Crystal; Space group; Method; Bulk elastic modulus [GPa]
Hf3TiC2Si2; P3m1; PET-OMat-S (machine-learned potential); 159
RbNa2P; Pmmn; AM05; 16